Simulation summary

Ti2V3C4 (C2/m) | r2SCAN | ε_d of occupied V states: -2.91 eV